Simulation summary

At the r2SCAN ΔSCF on r2SCAN+rVV10 geometries level, a surface Hf atom (bonded to 6 O, and to O of the adsorbate; 1.5 Å below the adsorbate-free surface's top heavy atom; one of 2 alike) beside intact adsorbed Hf(OiPr)4 on hydroxylated monoclinic HfO2(-111), with 2.3 terminal OH and 2.3 bridging OH per nm² (coverage 0.57 per nm²) (remark: its lab check passed, but had no case like this; its calibration, in a metal, may not carry over; less sure for a transition metal in a compound) shows a core-level Hf 4f7/2 binding energy (from the vacuum level of the adsorbate-free surface, calibrated to one measured line) of 21.35 eV.